alpha-magnesium antimonide, In_Mg defect (7-fold site), 1/27 substitution
functional: GGA-PBEsol
remark: doubtful
substitution energy: 0.9 eV

cubic aluminum antimonide, P_Sb defect, 1/16 substitution
functional: GGA-PBE
remark: doubtful: it includes the strain energy of another functional's geometry
substitution energy: -0.6 eV

hexagonal vanadium diboride, C_B defect, 1/16 substitution
functional: DFT-LDA
remark: doubtful: it includes the strain energy of another functional's geometry
substitution energy: 2.0 eV

Cd2 Hg1 Se1 Te2 [P3m1, #156], Bi_Se defect, 1/4 substitution
functional: revPBE
remark: doubtful: it includes the strain energy of another functional's geometry
substitution energy: 2.2 eV

Al12 Cu1 Ru1 [Amm2, #38], Zn_Al defect (next to 9 Al and 2 Ru), 1/48 substitution
functional: SevenNet-0 (machine-learned potential)
substitution energy: 0.2 eV

MgCu2-type ZrV₂, Hf_Zr defect, 1/8 substitution
functional: SCAN
remark: doubtful: it includes the strain energy of another functional's geometry
substitution energy: 0.0 eV

WSeS (tungsten sulfoselenide) [C2/m, #12], As_S defect (site 1 of 2), 1/8 substitution
functional: PBE+D3(BJ)
substitution energy: 2.2 eV

Mo1 Pt2 Si3 [Pmc2₁, #26], Au_Pt defect (5-fold site), 1/8 substitution
functional: GGA-PBE
substitution energy: 1.6 eV